Computed values

compound	symmetry	functional	result
Mg₂CuZn	P4/mmm	DFT (r2SCAN)	principal EFG component Vzz at the Mg site 0.08 ×10²¹ V/m²; (Vxx − Vyy)/Vzz at the Mg site 0.00; magnitude of CQ(Mg) 0.402 MHz; highest Mg NQR frequency 0.121 MHz; principal EFG component Vzz at the Cu site 0.64 ×10²¹ V/m²; (Vxx − Vyy)/Vzz at the Cu site 0.00
Ag₂PbHgBr₆	R3	DFT (r2SCAN)	r²SCAN energy gap without spin-orbit interaction 1.58 eV
Ir2GaAl	P4/mmm	DFT (r2SCAN)	shortest Ir–Al distance 2.60 Å; shortest Ir–Ga distance 2.61 Å
C14H17ClN2OS2	P-1	r2SCAN+rVV10	energy separation between the two highest valence bands 0.19 eV
LaAg7Ga5	Imm2	DFT (r2SCAN)	density of electronic states at εF 0.30 per eV per atom
BaPd₂Sn	Pmmn	DFT (r2SCAN)	shortest Pd–Sn distance 2.71 Å; shortest Ba–Pd distance 3.23 Å
Au₂BiSb₂	R-3m	r2SCAN+rVV10	real part of the dielectric function at 633 nm -7.5; Im(ε) at 633 nm 22
Ni(NH₂SO₃)₂·4H₂O	P-1	r2SCAN+U+rVV10	effective hole mass 15° away from the [1−1−1] direction 5.6 m_0; effective hole mass 14° away from the [11−1] direction 20 m_0
K₂PtTe₃O₁₂	R-3m	r2SCAN shifted to the HSE06 gap	ordinary refractive index at 589 nm 2.01; real part of the refractive index for E ∥ c at 589 nm 2.07
C₁₂H₂₆N₈O₁₀Pt	P-1	r2SCAN+rVV10 shifted to the HSE06 gap	photon energy hν at the 1 per micron onset of direct absorption 4.31 eV; calculated absorption onset energy minus bandgap 0.11 eV; photon energy hν at the 10 per micron onset of direct absorption 4.35 eV; direct optical absorption coefficient α at λ = 589 nm 0.00 per μm; maximum theoretical PV efficiency for a 0.5-micrometer-thick absorber (direct absorption only) 0.0 %
LaSn	Cmmm	DFT (r2SCAN)	⟨q_Bader⟩(La) 1.17 e; ⟨q_Bader⟩(Sn) -1.17 e
K₄Fe₃F₁₂	C2/m	r2SCAN+U	calculated density 3.44 g/cm³
LaNi₂ZnAl₄	Immm	DFT (r2SCAN)	⟨q_Bader⟩(La) 1.46 e; ⟨q_Bader⟩(Ni) -2.75 e; ⟨q_Bader⟩(Zn) -0.29 e; ⟨q_Bader⟩(Al) 1.09 e
Rb₂CdNp₂Se₆	C2/m	hybrid DFT (HSE06)	calculated band gap Eg 2.02 eV
PuZrF₇	P2₁	r2SCAN+U	energy above hull (E_hull) 48 meV/atom; calculated density 5.11 g/cm³
BaBe₈As₆	R-3	DFT (r2SCAN)	electron mass m* in the basal (ab) plane 0.79 m_0; conduction-band effective mass along c 0.40 m_0